Simulation summary

With r²SCAN, we obtain for Ba3Ga2N4 in Pnna, no. 52 an electron DOS effective mass of 0.43 m₀, an effective DOS N_c (T = 300 K) of 7e+18 cm⁻³, an energy separation to the next conduction band of 0.48 eV, a m_h* of 2.8 m₀, a m_dh* of 5.2 m₀ and a hole effective density of states (Nv) at 300 K of 3e+20 cm⁻³.
With r²SCAN, we obtain for TlInS2-III an electron DOS effective mass of 0.51 m₀, an effective DOS N_c (T = 300 K) of 9.1e+18 cm⁻³, an energy separation to the next conduction band of 1.00 eV, a m_h* of 0.42 m₀, a m_dh* of 1.1 m₀ and a hole effective density of states (Nv) at 300 K of 3e+19 cm⁻³.
Calculations on GdCrON in Pca2_1, no. 29 with r²SCAN yield an electron DOS effective mass of 2.5 m₀, an effective DOS N_c (T = 300 K) of 9.8e+19 cm⁻³, a separation between the lowest conduction band and the next one of the same spin of 0.14 eV, a m_h* of 3.6 m₀, a m_dh* of 6.8 m₀ and a hole effective density of states (Nv) at 300 K of 4.4e+20 cm⁻³.
Calculations on maricite-type AgMnVO4 with r2SCAN+U yield an electron DOS effective mass of 1.2 m₀, an effective DOS N_c (T = 300 K) of 3.4e+19 cm⁻³, a separation between the lowest conduction band and the next one of the same spin of 0.07 eV, a m_h* of 6.1 m₀, a m_dh* of 13 m₀ and a hole effective density of states (Nv) at 300 K of 1.2e+21 cm⁻³.
Calculations on ZrTiF6 in R-3m with r2SCAN+U yield an electron DOS effective mass of 2.1 m₀, an effective DOS N_c (T = 300 K) of 7.4e+19 cm⁻³, a separation between the lowest conduction band and the next one of the same spin of 0.14 eV, a m_h* of 9.5 m₀, a m_dh* of 15 m₀ and a hole effective density of states (Nv) at 300 K of 1.5e+21 cm⁻³.
With r2SCAN+rVV10, we obtain for Cs4AtCl3 in Cmmm an electron DOS effective mass of 0.38 m₀, an effective DOS N_c (T = 300 K) of 5.9e+18 cm⁻³, an energy separation to the next conduction band of 0.38 eV, a m_h* of 2.7 m₀, a m_dh* of 5.3 m₀ and a hole effective density of states (Nv) at 300 K of 3e+20 cm⁻³.
Calculations on Mg5VO6 in C2/m with r2SCAN+U yield an electron DOS effective mass of 0.37 m₀, an effective DOS N_c (T = 300 K) of 5.7e+18 cm⁻³, a separation between the lowest conduction band and the next one of the same spin of 1.40 eV, a m_h* of 13 m₀, a m_dh* of 11 m₀ and a hole effective density of states (Nv) at 300 K of 9.4e+20 cm⁻³.
Calculations on CsRbInCl3 in C2/m, no. 12 with r2SCAN+rVV10 yield an electron DOS effective mass of 1.8 m₀, an effective DOS N_c (T = 300 K) of 5.9e+19 cm⁻³, an energy separation to the next conduction band of 0.97 eV, a m_h* of 2.6 m₀, a m_dh* of 3.8 m₀ and a hole effective density of states (Nv) at 300 K of 1.9e+20 cm⁻³.
Calculations on C6H19N4O7P in P2_1, no. 4 with r2SCAN+rVV10 yield an electron DOS effective mass of 8.1 m₀, an effective DOS N_c (T = 300 K) of 5.7e+20 cm⁻³, an energy separation to the next conduction band of 0.00 eV, a m_h* of 25 m₀, a m_dh* of 14 m₀ and a hole effective density of states (Nv) at 300 K of 1.3e+21 cm⁻³.
With r2SCAN+rVV10, we obtain for Fr2AuSbCl6 in Fm-3m, no. 225 an electron DOS effective mass of 0.70 m₀, an effective DOS N_c (T = 300 K) of 1.5e+19 cm⁻³, an energy separation to the next conduction band of 2.73 eV, a m_h* of 0.32 m₀, a m_dh* of 0.95 m₀ and a hole effective density of states (Nv) at 300 K of 2.3e+19 cm⁻³.
With r2SCAN+U, we obtain for DyCoO3 in Pnma, no. 62 an electron DOS effective mass of 3.0 m₀, an effective DOS N_c (T = 300 K) of 1.3e+20 cm⁻³, an energy separation to the next conduction band of 0.00 eV, a m_h* of 6.2 m₀, a m_dh* of 21 m₀ and a hole effective density of states (Nv) at 300 K of 2.3e+21 cm⁻³.
With r2SCAN+U, we obtain for CaCrO(PO4) in C2/c, no. 15 an electron DOS effective mass of 15 m₀, an effective DOS N_c (T = 300 K) of 1.5e+21 cm⁻³, a separation between the lowest conduction band and the next one of the same spin of 0.00 eV, a m_h* of 3.4 m₀, a m_dh* of 11 m₀ and a hole effective density of states (Nv) at 300 K of 8.7e+20 cm⁻³.